Computed values

According to SOGGA, CdZn5S6 in R3, rhombohedral (+4.5% axial strain in the [11-20] direction) has a m_e* of 0.15 m_0.
According to rVV10, C12H8O4S4 in C2221, orthorhombic (biaxial ε_∥ = +2.4%, (001) plane) has a m_e* of 2.10 m_0.
According to rev-vdW-DF2, NaAs4N3O6 in P6/mmm, hexagonal has a m_e* of 0.40 m_0.
According to GGA-PBEsol, RbCaSbBr6 in P312, trigonal has a m_e* of 1.02 m_0.
At the r2SCAN+rVV10 level, PtSnSe3 in C2/m (+1.8% shear strain between [100] and [010]) shows a m_e* of 0.33 m_0.
At the vdW-DF3-opt2 level, Sc2VPO8 in I-4m2, tetragonal shows a m_e* of 1.55 m_0.
At the r2SCAN+rVV10 level, carbon diselenide in R-3c, rhombohedral shows a m_e* of 2.06 m_0.
At the GGA-PBEsol level, Cs3AuGe4 in Pmmn, orthorhombic (-0.5% axial strain in the [010] direction) shows a m_e* of 0.91 m_0.
According to GGA-PBEsol, Sn2GeSiO8 in I-4, tetragonal has a m_e* of 0.21 m_0.
According to GGA-PBEsol, B3 beryllium sulfide (biaxial ε_∥ = +2%, (001) plane) has a m_e* of 0.37 m_0.
According to TASK, BaPtP6 in C2/m, monoclinic has a m_e* of 0.31 m_0.
At the TASK level, Cs2Rb2AgAuP2 in C2, monoclinic (shear strain of +3.6% between the [010] and [100] directions) shows a m_e* of 0.51 m_0.